Computed values

crystal  method  remark  energy change on moving the defect from bulk TiN to the boundary (negative if energetically favourable) [eV]
diffusion of the N self-interstitial along the Σ11 (113)[1-10] symmetric tilt grain boundary in rock-salt TiN  RPBE  not checked against measurements  -4.67